Simulation summary

According to HSE, K2ZrH6 in P-62m has an electron effective mass of 1.45 m_e.